First-principles data

Ba2CdBiAs in Cmc21
functional: r2SCAN+rVV10
average volume per atom: 35.6 Å³ per atom

Cs2CdSnI6 in Fm-3m
functional: r2SCAN+rVV10
electron DOS effective mass: 0.50 m_e
conduction-band effective DOS at 300 K: 8.8e+18 cm^-3
E_CB2 − E_CB1: 2.90 eV
hole effective mass: 0.45 m_e
mdh*: 1.7 m_e
effective density of states at the valence band edge at 300 K: 5.4e+19 cm^-3

Zn4Si2O7(OH)2·H2O in #44
functional: hybrid DFT (HSE06)
calculated direct band gap: 5.46 eV
calculated band gap with SOC: 5.23 eV

Ti2NiZn in #51
functional: DFT (r2SCAN)
Ti 3d partial density of states at the Fermi level per eV per Ti atom: 0.73
Ni 3d partial density of states at the Fermi level per eV per Ni atom: 0.56
Zn 3d partial density of states at the Fermi level per eV per Zn atom: 0.008

KEuVO4 in #63, Mössbauer hyperfine parameters of 151Eu
functional: DFT (r2SCAN)
isomer shift (IS) at the Eu site relative to EuF3: -10.8 mm/s
e²qQ for Eu: 19.10 mm/s
electric field gradient (EFG) Vzz at europium nuclei: 15.2 ×10²¹ V/m²
EFG asymmetry parameter η at the Eu site: 0.18

Sc4Ru2PdCu in R-3m
functional: DFT (r2SCAN)
remark: metallic, and in good metals electrons carry most of the heat
B/G: 2.60
longitudinal wave speed cL: 5.40 km s⁻¹
shear wave velocity: 2.72 km s⁻¹
Debye sound velocity vD: 3.05 km s⁻¹
θ_Debye: 355 K
minimum lattice thermal conductivity κ_min: 0.92 W/(m K)

WCrCoIr in #47, Mössbauer hyperfine parameters of 193Ir
functional: DFT (r2SCAN)
Ir isomer shift δ (vs. Ir metal): 1.60 mm/s

InSnSe3 in #2
functional: r2SCAN+rVV10
second-order elastic constant C44: 19.4 GPa
second-order elastic constant C55: 16.8 GPa
second-order elastic constant C66: 10.9 GPa
second-order elastic constant C14: -0.4 GPa
second-order elastic constant C15: 0.1 GPa
second-order elastic constant C16: -0.9 GPa

Na4VO4(OH) in #62
functional: DFT (r2SCAN)
second-order elastic constant C11: 77.2 GPa
second-order elastic constant C12: 33.1 GPa
second-order elastic constant C13: 30.7 GPa
second-order elastic constant C22: 104 GPa
second-order elastic constant C23: 31.7 GPa
second-order elastic constant C33: 88.7 GPa

MnSn2SbO8 in #65
functional: r2SCAN+U
energy above hull (E_hull): 18 meV atom⁻¹
density: 6.52 g/cc
formation energy per atom including spin-orbit coupling: -1.873 eV atom⁻¹

BaRh6Sb4 in P-6m2
functional: DFT (r2SCAN)
unscreened free-carrier plasma energy ħω_p: 3.07 eV
smallest principal Drude plasma energy ħω_p: 2.94 eV
position of the lowest plasmon resonance: 16.16 eV
solar-weighted absorptance of an optically thick sample: 47 %
T_vis of a 10 nm film: 22 %
width of the energy range where the principal components of Re ε differ in sign: 0.00 eV

C14H14N4S2 in #14
functional: r2SCAN+rVV10
average Bader volume per C atom: 9.6 Å³
average Bader volume per H atom: 6.0 Å³
average Bader volume per N atom: 14.2 Å³
average Bader volume per S atom: 31.0 Å³